Formula  Space group  Functional  Refractive index at long wavelengths  Electronic permittivity  Refractive index at 589 nm  Birefringence at long wavelengths  Birefringence at 589 nm  Onset of direct absorption at 1 per μm [eV]
Sr2Hf3S8  C2/m, #12  r2SCAN+rVV10 shifted to the HSE06 gap  2.43  5.92  2.62  0.115  0.178  2.77
KAgZnSe2  Cmme  r2SCAN+rVV10 shifted to the HSE06 gap  2.33  5.45  2.49  0.082  0.100  3.00
Rb4ZnBi2  R-3m, #166  r2SCAN+rVV10 shifted to the HSE06 gap  2.47  6.09  3.22  0.590  1.567  1.58
KTlIn2Te4  I422, #97  r2SCAN+rVV10 shifted to the HSE06 gap  3.00  8.98  3.65  0.217  0.166  2.05